Within PBE, ordered SnTe₀.₅S₀.₅ (space group P4/mmm) (remark: doubtful: it includes the strain energy of another functional's geometry) is found to have an energy of mixing from SnTe and SnS in the Fm-3m structure of 81.54 meV/atom.
Within PBE, Sn4Te3S (space group Pm-3m) (remark: doubtful: it includes the strain energy of another functional's geometry) is found to have an energy of mixing from SnTe and SnS in the Fm-3m structure of 55.38 meV/atom.